the gas-phase reaction Ru(CO)4 → Ru(CO)3 + CO by a collision-limit estimate on ωB97M(2)//PBE0-D3(BJ) with Lindemann falloff (remark: not checked against measurements) => log10 of an upper bound on the rate constant in s⁻¹ at 300 °C, in 100 Pa of N₂ 1.6